Simulation summary

Calculations on a single magnesium adatom on the (111) surface of TiN with a full monolayer of fluorine where the next nitrogen layer would be (non-reacted adsorption configuration) with GGA-PBEsol (remark: the same calculation in r2SCAN+rVV10 missed its lab check; an idealized termination) yield an adatom binding energy E$_{b}$, free-atom reference (positive = bound) of 0.04 eV.